Computed values

- Cr(CO)6 adsorbate on the (0001) surface of α-quartz SiO2 with a geminal silanol coverage of 9.7 per nm², intact molecule, surface coverage 0.70 nm^-2: r2SCAN+rVV10 (remark: this method missed its lab check) E_slab+ads − E_slab − E_ads,free -0.58 eV